Calculated properties

Formula & System & Method & Remark & BE(I 3d5/2) + Φ(adsorbate-free surface) − BE(I 3d5/2, I bonded to Hf in HfI4 gas) [eV] & I 3d5/2 BE shift due to final-state effects, referenced to I bound to Hf in HfI4 vapor (WF of the adsorbate-free surface added to the BE) [eV] \\
\hline
(0001) surface of ruthenium with every fcc hollow occupied by one hydrogen atom & I atom (in a molecule with no bond to the surface; bonded to Hf; one of 4 alike) of intact adsorbed HfI4, surface coverage 0.99 nm⁻² & r2SCAN ΔSCF on r2SCAN+rVV10 geometries & not checked against measurements; a charge-transfer final state, so the main line may lie higher & -1.19 & -1.30 \\